crystal  symmetry  system  theory  result
Ta2O5  Cmmm  at 4.5 GPa  PBEsol  maximum first-shell bond length around oxygen 2.182 Å; volume strain εV -1.867 %
CaNb2O6  C2/m  -1% biaxial strain in the (001) plane  r2SCAN  maximum first-shell bond length around oxygen 2.231 Å; lattice strain Δd/d0 of the (001) planes 1.015 %
ferroelectric orthorhombic HfO2  -  [001] axis strained uniaxially by -1.5%  r2SCAN  maximum first-shell bond length around oxygen 2.223 Å; strain averaged over the two transverse directions 0.332 %